Computed values

With AM05, we obtain for cubic TaTe<sub>2</sub> (Pa-3, No. 205) a density of states within about 0.4 eV of the Fermi level of 1.189 states/eV per atom.
With vdW-DF-cx, we obtain for trigonal Re1 S5 Se3 Ti3 (P3m1) a density of states within about 0.4 eV of the Fermi level of 0.481 states/eV per atom.
Calculations on trigonal Ta<sub>3</sub>Ti<sub>2</sub>WN<sub>6</sub> (P3, No. 143) (biaxially strained by +2.4% in the (0001) plane) with DFT (PBE) yield a density of states within about 0.4 eV of the Fermi level of 0.147 states/eV per atom, an energy relative to the unstrained cell of 24.77 meV/atom and a mean in-plane stress, positive in tension of 14.51 GPa.
Calculations on trigonal Ti<sub>8</sub>Al<sub>2</sub>C<sub>3</sub>N<sub>3</sub> (P-3m1, No. 164) (at the lattice parameters of Hf<sub>8</sub>Al<sub>2</sub>C<sub>3</sub>N<sub>3</sub>) with DFT (LDA) (remark: doubtful: the average over energy may be far from the value at the Fermi level itself, and can even change the other way) yield a density of states within about 0.4 eV of the Fermi level of 0.494 states/eV per atom.
With TPSS, we obtain for trigonal HfTaNb<sub>4</sub>N<sub>6</sub> (P3m1, No. 156) a density of states within about 0.4 eV of the Fermi level of 0.236 states/eV per atom.
Calculations on orthorhombic LaYCuO<sub>4</sub> (Aem2, No. 39) (biaxially strained by -2.4% in the (010) plane) with DFT (PBE) yield a density of states within about 0.4 eV of the Fermi level of 0.175 states/eV per atom, an energy relative to the unstrained cell of 11.40 meV/atom and a mean in-plane stress, positive in tension of -5.525 GPa.
With rev-vdW-DF2, we obtain for trigonal MoReSn<sub>2</sub>S<sub>8</sub> (P3m1, No. 156) (uniaxially strained by +2.4% along [11-20]) a density of states within about 0.4 eV of the Fermi level of 0.229 states/eV per atom.
With DFT (LDA), we obtain for Ti6Ni7Ga16 (Fm-3m) (at 3 GPa) a density of states within about 0.4 eV of the Fermi level of 0.429 states/eV per atom.
With rev-vdW-DF2, we obtain for orthorhombic MoTeO<sub>6</sub> (Pmn2<sub>1</sub>, No. 31) (biaxially strained by -1.5% in the (010) plane) (remark: doubtful) a density of states within about 0.4 eV of the Fermi level of 0.163 states/eV per atom.
With DFT (PBE), we obtain for MnFe2Co4Ni5 (Pmmm) (at 8 GPa) a density of states within about 0.4 eV of the Fermi level of 1.010 states/eV per atom, a spin polarisation near the Fermi level of -7.81 % and a largest spin moment on one atom of 2.677 μB.
With DFT (r2SCAN), we obtain for MoReS2Se2 (P3m1) a density of states within about 0.4 eV of the Fermi level of 0.365 states/eV per atom, a spin polarisation near the Fermi level of 41.71 % and a largest spin moment on one atom of 0.650 μB.
Calculations on trigonal Pb<sub>3</sub>ZrTi<sub>2</sub>Se<sub>9</sub> (P-3m1, No. 164) with DFT (PBE) yield a density of states within about 0.4 eV of the Fermi level of 0.339 states/eV per atom.